Calculated properties

[PET-OMAD-S (machine-learned potential)] Zr3In (Pm-3n): longitudinal wave velocity of the polycrystalline aggregate = 4.277 km s⁻¹, polycrystalline transverse sound velocity = 2.054 km s⁻¹, Debye temperature derived from elastic moduli = 246.7 K
[HSE06] ordered Ta0.5Nb0.5Al3 (P4/mmm): DOS within ~0.2 eV of EF = 0.557 states/eV per atom
[r2SCAN+SOC] PtSe (R3m): DOS within ~0.2 eV of EF = 0.441 states/eV per atom
[PET-OMAD-S (machine-learned potential)] Ti2Te (P6_3/mmc): mean atomic volume = 19.5 Å3/atom
[LDA] CrRh2Sn (I4/mmm): DOS within ~0.4 eV of EF = 0.691 states/eV per atom, largest local magnetic moment (spin contribution) = 2.622 μ_B
[HSE06+D3(BJ)] TiSTe (P-6m2): calculated VBM–CBM gap = 0.00 eV
[PBEsol] MgZn7S6O2 (P3m1): bulk modulus = 87 GPa
[MACE-MPA-0 (machine-learned potential)] YTa2Ge2 (I4/mmm): C44 = 71.14 GPa, isotropic Poisson ratio (VRH) = 0.371
[PBEsol] Ca2FeCo3Si4 (C222): enthalpy of formation = -0.64 eV/atom
[LDA] CuBiS2 (R-3m): calculated smallest valence-to-conduction band gap at the same k-point = 1.246 eV; vs observed: CuBiS2 (Pnma): band gap = 1.65 eV
[r2SCAN+D3(BJ)-ATM] Ca2CdSeO6 (R3), at the lattice parameters of Ca2CdTeO6: static εr = 17.3
[MACE-MPA-0 (machine-learned potential)] BaCdCu2O4 (Cmmm): Debye temperature derived from elastic moduli = 317.9 K